DFT results

At the DFT (r2SCAN) level, Mg2TiCd (P4/mmm) shows a K0 of 67 GPa.